DFT results

We ran r²SCAN on Zn0.67Mg0.33O (wurtzite), Si content 4.17% of cation sites, compensating cation vacancies 4.17% of cation sites (zero stress, one Zn28Mg16Si2O48 special quasirandom structure (SQS)) (remark: the same calculation in r2SCAN+rVV10 missed its lab check) and found that its optical permittivity perpendicular to c is 3.48 and its optical permittivity along c is 3.54.